Simulation summary

1. an intermediate of the gas-phase ligand exchange Ti(N(CH3)2)4 + SiH2Cl2 → TiH(N(CH3)2)3 + SiHCl2N(CH3)2, singlet, with both the old and the new bonds: ωB97M-V//ωB97X-D3(BJ) (remark: not checked against measurements) enthalpy change from the free reactants at 298 K -12.6 kJ mol⁻¹
2. the reactant complex of the gas-phase protolysis MoO2(CH3O)Cl + CH3OH → MoO2(CH3O)2 + HCl, singlet: PW6B95-D3(BJ)//ωB97X-D3(BJ) (remark: not checked against measurements) enthalpy change from the free reactants at 298 K -40.9 kJ mol⁻¹
3. intermediate of the gas-phase oxidative addition Rh(EtCp) + SiH2Cl2 → RhH(SiHCl2)(EtCp), on the triplet surface, with both reactant-side and product-side bonds: PBE0-D3(BJ)//ωB97X-D3(BJ) (remark: not checked against measurements) enthalpy change from the free reactants at 298 K -146.4 kJ mol⁻¹
4. pre-abstraction complex for HfI₄ + SiCl₃ → HfI₃ + SiCl₃I (gas phase), spin multiplicity 2: r2SCAN-D4//ωB97X-D3(BJ) (remark: not checked against measurements; strong spin-orbit coupling is left out) enthalpy change from the free reactants at 298 K -24.6 kJ mol⁻¹